Simulation summary

## Fe7Mn6 (Cm)
r2SCAN results
ΔH_f: 0.3 eV atom⁻¹

## MgNa2O4Si (Pc)
HSE06 results
ΔH_f: -2.5 eV atom⁻¹

## AlInS3 (P61)
r2SCAN results
ΔH_f: -1.0 eV atom⁻¹

## OPb (P4/nmm)
HSE06 results
ΔH_f: -1.1 eV atom⁻¹
experiment: formation enthalpy -217.3 kJ/mol (litharge, 298 K)

## BeCdP4Si2 (I-42m)
HSE06 results
ΔH_f: -0.3 eV atom⁻¹

## Br4Rb2Sr (Pbam)
r2SCAN results
ΔH_f: -2.2 eV atom⁻¹

## Ruddlesden-Popper Ba2SnO4 (I4/mmm)
r2SCAN+rVV10 results
ΔH_f: -2.7 eV atom⁻¹

## DyO4Pa (I41/amd)
r2SCAN results
ΔH_f: -4.0 eV atom⁻¹